Task: estimate the a mean-field microkinetic model on rev-vdW-DF2 (worse than guessing on published processes) result for MoOCl₄/SiCl₄/H₂ thermal ALD of MoSi₂ (dosed in that order) on Si-terminated t-MoSi₂(112) (t = tetragonal) (doses: 10 Pa for 2 s then 100 Pa for 10 s then 100 Pa for 10 s, with 5 s purges) (remark: this model missed its lab check; some by-products' volatility is assumed; saturation is unsure, as dense layers rebuild the surface; no growth of MoSi2, with solid SiO2 favoured; that may be false, as this functional puts deposition too far uphill).
Answer: net Mo growth per cycle (200 °C) 0.00 atoms/nm² and net Si growth per cycle (200 °C) 0.00 atoms/nm²